Computed values

mBJ gives tetragonal Mg2ZnO3 (space group I4/mmm, #139) (+1% biaxial strain in the (100) plane, other dimensions held) (remark: doubtful) a directionally averaged hole effective mass (harmonic mean) of 1.001 m0.
DFT (PBEsol) predicts that rhombohedral KSbSeTe (space group R3m, #160) has a directionally averaged hole effective mass (harmonic mean) of 1.103 m0.
BEEF-vdW gives tetragonal Cd2GeO4 (cadmium orthogermanate) (space group I4/mmm, #139) a directionally averaged hole effective mass (harmonic mean) of 1.741 m0, a VRH shear modulus G of 60.02 GPa, an aggregate Young's modulus Y (VRH) of 158.0 GPa, a C11 of 208.1 GPa and a C12 of 83.89 GPa.
r2SCAN+D3(BJ) predicts that C6H6BFO2 (space group P21/c) (+1% biaxial strain in the (010) plane) has a directionally averaged hole effective mass (harmonic mean) of 3.739 m0, an energy difference ΔE with respect to the unstrained lattice of 0.210 meV/atom and a mean in-plane stress σ∥ (positive = tensile) of 0.355 GPa.
DFT (r2SCAN) predicts that triclinic La2AgAuO4 (space group P-1, #2) (+2% uniaxial strain along [010]) (remark: doubtful) has a directionally averaged hole effective mass (harmonic mean) of 0.846 m0.
LAK gives tetragonal Al2SnS (space group I-42d, #122) a directionally averaged hole effective mass (harmonic mean) of 1.371 m0.
DFT (r2SCAN) gives monoclinic Ca2GaSe4 (space group P2_1/c, #14) (remark: doubtful) a directionally averaged hole effective mass (harmonic mean) of 4.962 m0.
PBEsol+U predicts that monoclinic Cd3SnSi2O8 (space group C2/m, #12) (remark: doubtful) has a directionally averaged hole effective mass (harmonic mean) of 5.567 m0.
EV93 predicts that rhombohedral NaBrF6 (space group R-3m, #166) has a directionally averaged hole effective mass (harmonic mean) of 4.150 m0.
DFT (r2SCAN) predicts that rhombohedral LiSc2BiO6 (space group R3, #146) (-2.25% biaxial strain in the (0001) plane) has a directionally averaged hole effective mass (harmonic mean) of 1.890 m0, an energy difference ΔE with respect to the unstrained lattice of 10.55 meV/atom and a mean in-plane stress σ∥ (positive = tensile) of -6.454 GPa.
DFT (r2SCAN) gives HfWO5 (space group Pm) (remark: doubtful) a directionally averaged hole effective mass (harmonic mean) of 2.551 m0.
DFT-LDA predicts that K2TeI6 (space group I4/m) has a directionally averaged hole effective mass (harmonic mean) of 0.927 m0.
As measured, unstrained CuAlS2 (I-42d) has a hole mass of 1.1 m_e (single crystal, heavy holes, topmost valence band V1, from exciton translation mass 1.0-1.3, exciton reflectivity analysis). DFT (PBEsol) predicts that chalcopyrite copper aluminum sulfide (space group I-42d, #122) (+6.75% shear strain between [100] and [001]) has a directionally averaged hole effective mass (harmonic mean) of 0.668 m0, an energy difference ΔE with respect to the unstrained lattice of 12.62 meV/atom and a shear stress σs of 3.300 GPa.
DFT (PBEsol) gives triclinic Ba2Cu2Cd2Te5 (space group P1, #1) (at 1.5 GPa) a directionally averaged hole effective mass (harmonic mean) of 0.359 m0.
r2SCAN+D3(BJ) predicts that monoclinic C8H7NSe2 (space group P2_1, #4) has a directionally averaged hole effective mass (harmonic mean) of 4.522 m0.
DFT (PBEsol) gives monoclinic CaH4O2Br2 (space group C2/m, #12) a directionally averaged hole effective mass (harmonic mean) of 1.554 m0.
DFT (PBEsol) gives TiMnO4 (space group P21/c) (+2% biaxial strain in the (001) plane, other dimensions held) (remark: doubtful) a directionally averaged hole effective mass (harmonic mean) of 1.867 m0.
rev-vdW-DF2 gives orthorhombic SiCl3At (space group Pmn2_1, #31) (on the lattice of SiBr3At) (remark: doubtful) a directionally averaged hole effective mass (harmonic mean) of 4.419 m0.
DFT (PBEsol) predicts that β-Y2NCl3 (space group C2/m, #12) (+1.2% uniaxial strain along [010]) has a directionally averaged hole effective mass (harmonic mean) of 2.358 m0, an energy difference ΔE with respect to the unstrained lattice of 0.821 meV/atom and a uniaxial stress (tension positive) of 1.020 GPa.
DFT (r2SCAN) gives rhombohedral Sc3Y2Ga2N7 (space group R3m, #160) a directionally averaged hole effective mass (harmonic mean) of 0.600 m0.
hybrid DFT (HSE06) predicts that CsRbVF2Br4 (space group I-4m2) (remark: doubtful) has a directionally averaged hole effective mass (harmonic mean) of 1.373 m0.
optB86b-vdW gives cubic BaMgYTaO6 (space group F-43m, #216) a directionally averaged hole effective mass (harmonic mean) of 1.284 m0.
r2SCAN+D3(BJ) gives monoclinic KrF3 (space group P2_1/c, #14) (remark: doubtful) a directionally averaged hole effective mass (harmonic mean) of 6.354 m0.
GLLB-SC gives rhombohedral ordered Sn2.5Si0.5N4 (space group R-3m, #166) (on the lattice of Sn5GeN8) a directionally averaged hole effective mass (harmonic mean) of 0.949 m0.